DFT results

| formula | symmetry | case | method | remark | change in rigid work of separation per Cu atom relative to the pure crystal [eV] | critical stress σ_c for rigid cleavage, estimated at the r²SCAN peak-stress opening [GPa] | peak traction change Δσ_max/σ_max,0 relative to the pure crystal (estimated at the r²SCAN peak opening) [%] |
|---|---|---|---|---|---|---|---|
| Rh | Fm-3m | cleavage through a sheet of Cu on Rh sites in the (111) plane, 4.0 Cu per nm² or 1 per 4 primitive cells of the plane, neutral cell, cut between atomic planes 2.19 Å apart | PBEsol on rescaled r²SCAN geometries | not checked against measurements; may be of another magnetic state | -0.35 | 35.3 | -6.7 |